Within LAK on r2SCAN geometries, an O atom (bonded to 2 In and 2 Ga; 3.15 Å from the defect) at interstitial H (charge -1; as a hydroxyl; nearest metals Zn at 2.6 Å, In at 2.6 Å, In at 2.7 Å, Ga at 3.0 Å and In at 3.4 Å) in amorphous phase of InGaZnO4 (270 K/ps quench) (remark: such values missed their lab check; a learned potential made the glass; metals trap two of the electrons, and in HSE06 such forms are almost never as stable as charge +1) is found to have a quadrupole coupling C_Q of ¹⁷O of 2.88 MHz.